Computed values

* cod adsorbed on Pt(111), cod: 1,5-cyclooctadiene: r2SCAN+rVV10//rev-vdW-DF2 (remark: the same calculation in rev-vdW-DF2 missed its lab check) E_ad (negative = bound) -2.73 eV, reaction energy of formation from gaseous CH4 and gaseous H2 6.48 eV
* SbCl3/α-cristobalite SiO2(101), single-silanol density 4.9 nm⁻², 0.61 intact molecules per nm²: rev-vdW-DF2//r2SCAN+rVV10 (remark: the same calculation in r2SCAN+rVV10 missed its lab check) energy of adsorption, negative when adsorption is favorable -0.60 eV
* cyclo[CH(CH2CH3)CH2CH2CH2CH2] adsorbed on Ni(111): r2SCAN+rVV10//rev-vdW-DF2 (remark: the same calculation in rev-vdW-DF2 missed its lab check) E_ad (negative = bound) -0.89 eV, reaction energy of formation from gaseous CH4 and gaseous H2 4.38 eV
* H2S adsorption on chlorinated monoclinic HfO2(-111) bearing 2.3 μ1-Cl and 6.9 μ2-Cl per nm², 0.76 intact molecules per nm²: rev-vdW-DF2//r2SCAN+rVV10 (remark: not checked against measurements) energy of adsorption, negative when adsorption is favorable -0.23 eV
* CH3-precovered (6.8 nm⁻²), Al-terminated θ-CuAl2(001) with adsorbed CuCl, slab cell with a surface area of 1.46 nm²: r2SCAN+rVV10//rev-vdW-DF2 (remark: the same calculation in rev-vdW-DF2 missed its lab check on clean surfaces; the surface itself rearranges; the layer rearranges into a higher form than its reference, and a lower one may exist; an adsorbed state may be short-lived) E_ad (negative = bound) -3.22 eV, change in adsorption energy relative to the clean surface (positive = weaker binding) 0.43 eV
* 1,3-dimethylimidazol-2-ylidene adsorbed on Ru(0001), with a quarter layer of O in hcp hollows (2×2), 0.99 intact molecules per nm²: r2SCAN+rVV10 (remark: not checked against measurements; a bond of the surface opens) energy of adsorption, negative when adsorption is favorable -2.82 eV
* Co(iPr-dad)2 adsorbed on Si-terminated CoSi2(111), iPr-dad: 1,4-diisopropyl-1,4-diazabutadiene: optB88-vdW//rev-vdW-DF2 (remark: the same calculation in rev-vdW-DF2 missed its lab check) E_ad (negative = bound) -1.70 eV, energy of formation from Co(s), CH4(g), NH3(g) and H2(g) 13.92 eV
* NH3 adsorbate on the Si termination of HfSi(210) (axis convention b < c < a): r2SCAN+rVV10//rev-vdW-DF2 (remark: the same calculation in rev-vdW-DF2 missed its lab check) E_ad (negative = bound) -1.43 eV
* MeNH2 adsorbed on hydroxylated monoclinic ZrO2(-111), with 4.5 bridging OH per nm², 0.75 intact molecules per nm²: rev-vdW-DF2//r2SCAN+rVV10 (remark: not checked against measurements; a bond of the surface opens) energy of adsorption, negative when adsorption is favorable -1.26 eV
* SiMe3(NMe2) adsorbed on β-Si3N4(0001) with 6.0 OH and 6.0 NH per nm², 0.67 intact molecules per nm²: RPBE-D3//r2SCAN+rVV10 (remark: not checked against measurements; the surface is metastable, as it has a lower form) energy of adsorption, negative when adsorption is favorable -0.90 eV
* Si(100)-(2×1) with one OH and one H on each dimer (OH all on the same side of the row) and adsorbed SiCl4, 0.85 intact molecules per nm²: ωB97M-V//r2SCAN+rVV10 (remark: not checked against measurements) energy of adsorption, negative when adsorption is favorable -0.42 eV
* O3 on defective single-layer MoS2 (unsupported), with 1 in 16 S sites of the top S layer vacant, 0.72 intact molecules per nm²: r2SCAN+rVV10 (remark: not checked against measurements; at best metastable, as a reacted form is lower in r2SCAN+rVV10) energy of adsorption, negative when adsorption is favorable -2.38 eV
* AlCl3 adsorbed on the clean RuAl(110) surface, 1.00 intact molecules per nm²: vdW-DF2 (remark: the same calculation in r2SCAN+rVV10 missed its lab check; counts from the monomer, though the vapour can be largely dimers; at best metastable, as a reacted form is lower in r2SCAN+rVV10) energy of adsorption, negative when adsorption is favorable -1.47 eV
* AlMe2Cl adsorbed on bare C54-TiSi2(001), coverage 0.64 per nm², intact: RPA@PBEsol//r2SCAN+rVV10 (remark: not checked against measurements; the thin slab distorts; counts from the monomer, though the vapour can be largely dimers; the surface is metastable, as it has a lower form; at best metastable, as a reacted form is lower in r2SCAN+rVV10) energy of adsorption, negative when adsorption is favorable -1.78 eV
* TaCl5 on clean Cu(111), 1.14 intact molecules per nm²: vdW-DF2 (remark: the same calculation in r2SCAN+rVV10 missed its lab check) energy of adsorption, negative when adsorption is favorable -0.49 eV
* N2O adsorbed on hydroxylated α-Al2O3(0001), with 15.3 bridging OH per nm², coverage 0.73 per nm², intact: r2SCAN+rVV10 (remark: not checked against measurements) energy of adsorption, negative when adsorption is favorable -0.35 eV
* HNEtMe adsorbed on Si0.5Ge0.5(100)-(2×1), with one H on each dimer atom, coverage 0.82 per nm², intact: HSE06-D3//r2SCAN+rVV10 (remark: not checked against measurements; one random arrangement of the alloy) energy of adsorption, negative when adsorption is favorable -0.41 eV
* NH3 adsorbed on GaN(10-10), with one F on each top Ga and one H on each top N, 1.01 intact molecules per nm²: ωB97M-V//r2SCAN+rVV10 (remark: not checked against measurements) energy of adsorption, negative when adsorption is favorable -0.67 eV
* HN(CH3)2/CoAl(110) with mixed Al/Co termination: r2SCAN+rVV10//rev-vdW-DF2 (remark: the same calculation in rev-vdW-DF2 missed its lab check; the slab's lower magnetic state isn't used) E_ad (negative = bound) -1.29 eV, ΔE_f (vs. CH4(g), NH3(g), H2(g)) 0.83 eV
* H2O/TiN(100) with mixed N/Ti termination: RPBE//rev-vdW-DF2 (remark: the same calculation in rev-vdW-DF2 missed its lab check) E_ad (negative = bound) -0.19 eV
* NF3 adsorbed on OH-terminated 4H-SiC(0001), with one OH on each top Si atom, 1.02 intact molecules per nm²: ωB97M-V//r2SCAN+rVV10 (remark: not checked against measurements; an idealized termination) energy of adsorption, negative when adsorption is favorable -0.21 eV
* aniline adsorbed on AlN(0001), with NH2 on three in four of the top Al atoms and NH3 on the rest, 1.00 intact molecules per nm²: rev-vdW-DF2//r2SCAN+rVV10 (remark: not checked against measurements; the slab has an unscreened polarization field) energy of adsorption, negative when adsorption is favorable -0.55 eV
* NH2 adsorbed on Ge(100)-(2×1), with one H on each dimer atom, coverage 0.78 per nm², intact: ωB97M-V//r2SCAN+rVV10 (remark: not checked against measurements; at best metastable, as a reacted form is lower in r2SCAN+rVV10; a bond of the surface opens) energy of adsorption, negative when adsorption is favorable -1.42 eV
* SiCl3CH3* on the Si-terminated hexagonal MoSi2(10-11) surface: optB88-vdW//rev-vdW-DF2 (remark: the same calculation in rev-vdW-DF2 missed its lab check) E_ad (negative = bound) -0.58 eV, formation energy w.r.t. CH4(g) + SiH4(g) + HCl(g) + H2(g) -3.04 eV